DFT results

Q: What does WC give for the Mg-Pt-Ga compound MgPtGa (space group P6_3/mmc)?
A: The average DOS within approximately ±0.2 eV of the Fermi level is 0.307 states/eV per atom.